Simulation summary

LiFe6Si2Ge2 (R3m) by PET-OMat-S (machine-learned potential) => Hill shear modulus 64.94 GPa, polycrystalline Young's modulus (Hill) 169.5 GPa, maximum zone-centre vibrational frequency of the computational cell 472.1 cm^-1, formation energy referenced to the R-3m phases of LiFe6Ge4 and LiFe6Si4 13.45 meV/atom
cesium (Cs), (110)-oriented film, thickness ≈ 8 Å by PBE => WF 2.11 eV
θ-Al2Cu(1 0 1) surface (I4/mcm), film thickness 9.4 Å by PBEsol => WF 4.59 eV
chalcopyrite copper indium diselenide by PBEsol => unit cell dimension a 5.762 Å, c lattice constant 11.60 Å; vs experimental value: a = 5.782, c = 11.62 Å (tetragonal)
V3B4 (Immm) by r²SCAN => electronic DOS in a window of about ±0.2 eV centered on the Fermi energy 0.378 states/eV per atom
Y6ScGaN8 (C2/m) by PET-OMat-S (machine-learned potential) => ΔHf -1.53 eV atom⁻¹
KFeCl3(0 0 1) surface (Pnma), film thickness 14.2 Å by PET-OMat-S (machine-learned potential) => γ_surf 0.20 J/m2
cadmium telluride (CdTe), (110)-oriented film, thickness ≈ 9 Å by PBEsol+D3(BJ) => valence band maximum below the vacuum level 4.85 eV
ZrTi3O8 (C222), neutral H interstitial, 36-atom cell by PBE => calculated widest DOS gap near the Fermi level EF 2.606 eV, calculated gap between the highest occupied and lowest unoccupied levels 0.000 eV
Zr2SnPtS8 (C2/m) by PBE+D3(BJ) => D_calc 4.935 g cm⁻³, average nearest-neighbor distance 2.470 Å, unit cell dimension a 11.34 Å, lattice parameter b 7.229 Å, c lattice constant 8.226 Å, lattice parameter β (conventional cell) 131.3 degrees
Mg2Zn5O7 (R3m), neutral O vacancy (site 1 of 7), 42-atom host supercell by r²SCAN => mean radial displacement of the defect's first coordination shell (positive outward) -0.075 Å, largest displacement of a host atom 0.295 Å
V2Al5 (P4/mbm) by PBEsol => ΔHf -0.20 eV atom⁻¹